With LDA, we obtain for monoclinic Li₂CaLa₃Co₃Cu₃ (space group C2) a DOS near E_F (about ±0.4 eV) of 0.668 states/eV per atom. Calculations on orthorhombic SrCaIr₄Ge₄ (space group Cmmm) with MS-PBEl yield a DOS near E_F (about ±0.4 eV) of 0.280 states/eV per atom and a ΔH_mix relative to SrIr₂Ge₂ (I4/mmm) and CaIr₂Ge₂ (I4/mmm) of 4.080 meV atom⁻¹. With r²SCAN, we obtain for HfTa2Ti3N6 (space group P-6m2) a DOS near E_F (about ±0.4 eV) of 0.379 states/eV per atom. Calculations on triclinic AgCuAlTe₃ (space group P1) (constrained to the AgMnAlTe₃ lattice) with PBEsol yield a DOS near E_F (about ±0.4 eV) of 0.496 states/eV per atom and a max. Γ phonon freq. (computed cell) of 289.3 cm⁻¹.